First-principles data

* Li6SrBi2Te (space group R3m, #160), temperature: 600, bands: hse06, carriers: electrons, doping: 19: AMSET without the carriers' screening of phonons (r²SCAN's bands fitted to HSE06's, with spin-orbit coupling) S (AMSET, n_e = 10¹⁹ cm⁻³, T = 600 K) -449 μV/K, (S²σ)_max (n-type, T = 600 K, AMSET) 18.2 μW/(cm K²), maximum n-type power factor along the best axis at 600 K (AMSET) 26.2 μW/(cm K²), AMSET peak σS² along the most favourable axis divided by σS² along the least favourable axis at equal n-type doping and 600 K 12.3, peak n-type ZT at 600 K with an assumed lattice thermal conductivity 0.69
* YMo(BO3)2 (space group R-3): r2SCAN shear elastic modulus 62 GPa, tensile modulus 165 GPa